Simulation summary

We ran LAK on MgCd₃Se₂S₂ (Pm) and found that its calculated bandgap energy is 1.99 eV. When GaAl₄As₄Sb (R3m) is calculated with r2SCAN+D3(BJ)-ATM, the volume is 23.8 Å^3/atom. We ran MACE-MPA-0 (machine-learned potential) on HfZrGeSiO8 (I-4) and found that its elastic tensor component C44 is 72.98 GPa, its maximum zone-centre vibrational frequency of the computational cell is 795.6 cm^-1, its ν (Hill average) is 0.317, its polycrystalline P-wave velocity is 7.135 km/s, its polycrystalline transverse sound velocity is 3.696 km/s and its Debye temperature from elastic constants is 563.8 K. We ran DFT (PBEsol) on fcc Cu and found that its DOS near E_F (about ±0.4 eV) is 0.328 states/eV per atom, its directionally averaged bare plasma frequency is 8.838 eV and its orientationally averaged ρλ figure of merit is 6.766 10⁻¹⁶ Ω m². In the lab, it shows a plasma energy of 9.3 eV (bulk). We ran SCAN on a neutral missing zirconium atom (v(Zr)) in zirconium nitride (ZrN) (P6₃/mmc) (36-atom cell, N-rich) (remark: doubtful: it includes the strain energy of another functional's geometry) and found that its formation energy E_f is 0.40 eV. When Li₃Ga₂AlS₅O (Cm) is calculated with DFT (PBEsol), the volume is 15.0 Å^3/atom. We ran PET-OMAD-S (machine-learned potential) on an aluminum atom occupying a silicon lattice site (Al(Si)) in ordered Ge₀.₅Si₀.₅O₂ (Cmmm) (1 in 4) and found that its substitutional energy is 1.12 eV. We ran DFT (PBEsol) on a neutral missing tin atom (v(Sn)) (site 1 of 2) in tin nitride (Sn₃N₄) (P31c) (28-atom cell, N-rich) and found that its formation energy E_f is 9.07 eV.